Calculated properties

Crystal & Space group & Case & Theory & Remark & Result \\
\hline
amorphous Al$_2$O$_3$ with 7.2 OH/nm² & - & reaction ZnEt2 → ZnEt* + Et* (ZnEt2 = diethylzinc), in-plane cell area 1.11 nm² & rev-vdW-DF2//r2SCAN+rVV10 & r2SCAN+rVV10 missed its lab check on barriers; a higher saddle may lie on the way; a lower path may exist; one patch of a glass that a learned potential made; other bonds change too; the slab has a lower form & barrier height measured from the adsorbed state 1.30 eV; transition-state energy relative to the separated reactants 0.45 eV \\
cubic aluminum arsenide (AlAs) & F$\bar{4}$3m, #216 & Frank partial bounding an intrinsic stacking fault, b = 1/3⟨111⟩, line direction ⟨110⟩, stacking fault on (111), lowest-energy core structure found, dislocation dipole array with core separation 17 Å & r2SCAN & the same calculation in HSE06 missed its lab check & E$_{HOMO}$ − E$_{VBM}$(bulk) over both dislocation cores, with bulk E$_g$ = 1.81 eV 0.56 eV; lowest unoccupied state above the bulk valence band maximum, over both dislocation cores, for a bulk band gap of 1.81 eV 1.47 eV \\
oxygen vacancy in amorphous In–Ga–Zn–O (In:Ga:Zn = 2:1:3) & - & 162-atom cell, configuration 2 & HSE06 & a learned potential made the glass; not checked against measurements; corrected for the glass's own relaxation & percolation threshold energy for long-range hopping above the most stable site, charge state +2 0.94 eV \\
bare Cu(111) surface & - & benzaldehyde adsorbed, in-plane cell area 0.88 nm² & RPBE//r2SCAN+rVV10 & not checked against measurements & adsorption energy for molecular (undissociated) adsorption, negative if favourable 1.53 eV \\
gaseous SiH2(NHtBu)⁻ & - & singlet, anion of: (tert-butylamido)dihydridosilicon & ωB97X-D3(BJ) & - & zero-point vibrational energy 4.165 eV \\
clean Si(001)-(2×1) under −1.5% biaxial strain & - & reaction Ge (adatom) + Si (top layer) → Ge (top layer) + Si (adatom) (an adatom's exchange into the top layer), in-plane supercell area 2.29 nm² & rev-vdW-DF2//r2SCAN+rVV10 & not checked against measurements; a bare dimer is flat rather than buckled in some state & reaction energy 0.32 eV \\
amorphous oxide of In and Zn in the atomic ratio 1:1 & - & O atom (bonded to 3 In and 1 Zn at 2.05 to 2.17 Å), quenched sample no. 3, free of defects & r2SCAN & such values missed their lab check; a learned potential made the glass & ¹⁷O C_Q 2.46 MHz; quadrupole asymmetry parameter η 0.62 \\
gas-phase ion-pair formation e⁻ + Cu(acac)(OH2) → Cu(OH2)⁺ + acac⁻ + e⁻ & - & acac: acetylacetonato & r2SCAN-D4//ωB97X-D3(BJ) & not checked against measurements & thermochemical threshold E$_{th}$(0 K) 7.81 eV \\
amorphous In-Ga-Zn oxide (In:Ga:Zn = 1:2:1) & - & Zn atom (neighbours O at 1.91, 1.93 and 1.94 Å; nearest metal Ga at 2.79 Å; 1.96 Å from the defect) at an O vacancy (charge +1; the missing O was bonded to 1 In, 2 Ga and 1 Zn; nearest metals Ga at 1.9 Å, Zn at 2.0 Å, In at 2.3 Å, Ga at 2.5 Å and Ga at 3.1 Å) & LAK on r2SCAN geometries & a learned potential made the glass; this form is never the stable one in HSE06 & l = 0 component of the spin population in the atom's PAW augmentation sphere 0.016 electrons; n$_p$↑ − n$_p$↓ within the atomic PAW sphere 0.036 electrons; d-projected spin population within the atomic PAW sphere 0.017 electrons \\
bare Rh(111) & - & Ru atom (in C5H5Ru; bonded to 5 C, and to 3 Rh of the surface) of the adsorbed product of the step RuCp2 → Ru(C5H5)* + C5H5*, coverage 1.01 per nm² & PBEsol ΔSCF on r2SCAN+rVV10 geometries & its lab check passed, but had no case like this; its calibration, in a metal, may not carry over; the product may have lower forms; less sure for a transition metal in a compound & binding energy of the Ru 3d5/2 photoemission line (zero at the Fermi level, calibrated using one measured line) 279.67 eV \\
Ge-alloyed polar Pca2₁ Hf$_{0.5}$Zr$_{0.5}$O$_2$ with Ge on 6.25% of cation sites & - & Hf$_{15}$Zr$_{15}$Ge$_2$O$_{64}$ SQS (one configuration), (111) film, in-plane strain 0% biaxial, single domain, long axis labelled 1, polarization axis labelled 3 with its sense taken from the fluorite parent & r2SCAN+rVV10 & - & e33 (clamped-ion) 0.58 C/m²; e33 (internal-strain contribution) -2.43 C/m²; clamped-ion elastic modulus C33 447 GPa \\
amorphous In-Ga-Zn oxide (In:Ga:Zn = 1:1:4) & - & Zn atom (bonded to 4 O; 3.73 Å from the defect) (the lower in shift of 2 such) at an O vacancy holding one H (charge +1; as H on metal; the missing O was bonded to 4 Zn; nearest metals Zn at 2.0 Å, Zn at 2.0 Å, Zn at 2.0 Å, Zn at 3.0 Å and Zn at 3.4 Å) & r2SCAN & not checked against measurements; a learned potential made the glass; without the cell's charged background, about 0.2 eV higher per unit of positive charge; with the core hole its sign may differ & Zn 1s BE shift (initial state only) vs. mean Zn BE of the defect-free film -0.19 eV; Zn 1s BE shift (initial state only, same atom, defective minus pristine) 0.01 eV \\